First-principles data

| Formula | System | Method | Remark | E(TS) − E(adsorbed reactants) [eV] | Transition state energy ETS referenced to the free reactants [eV] | Reverse barrier from the adsorbed products [eV] |
|---|---|---|---|---|---|---|
| (101) surface of α-cristobalite SiO2 with a single-silanol density of 4.9 nm⁻² | etch step (*O)SiCl3 + HCl(g) → *OH + SiCl4(g) (HCl breaking the last Si-O back bond; once the site has reacted with 2 HCl), A_cell = 1.63 nm² | HSE06-D3(BJ)//r²SCAN+rVV10 with a CCSD(T) cluster correction | r2SCAN+rVV10 missed its lab check on barriers | 2.13 | 1.64 | 1.43 |